DFT results

crystal & symmetry & system & method & Bader charge on a single Ge atom at 6.1 Å from the defect centre [e] \\
\hline
diamond-cubic Ge & Fd-3m & S on Ge's site next to interstitial F, at the measured lattice, charge +1 & r²SCAN & 0.00 \\